InGaZnO<sub>4</sub> (amorphous, low density, 5.24 g/cm³), In atom (with a share of the trapped electrons; neighbours O at 2.11, 2.20 and 2.37 Å; nearest metal Zn at 2.81 Å; 2.67 Å from the defect) at an O vacancy holding one H (charge -1; as H on metal; the missing O was bonded to 1 In, 1 Ga and 1 Zn; nearest metals Zn at 1.6 Å, Ga at 2.1 Å, In at 2.7 Å, In at 3.6 Å and In at 3.7 Å) by r2SCAN meta-GGA (remark: a learned potential made the glass; metals trap two of the electrons, and in HSE06 such forms are almost never as stable as charge +1; includes a lasting rearrangement of the glass) → gain ΔN<sub>s</sub> in sphere-integrated s-state occupation, referenced to the same atom in the defect-free system 0.24